Computed values

| formula | symmetry | system | theory | remark | result | expt. |
|---|---|---|---|---|---|---|
| SnSi<sub>2</sub>S<sub>5</sub>O | P1 | - | PBE+D3 | doubtful | hole mass (harmonic mean over directions) 1.239 m_e | - |
| Bi1 Ge1 Sb1 Te4 | R3m, no. 160 | atomically thin sheet, N = 2 layers | rev-vdW-DF2 | - | calculated smallest direct gap 0.491 eV | bulk Bi1 Ge1 Sb1 Te4 (trigonal, R-3m): band gap = 0.2 eV |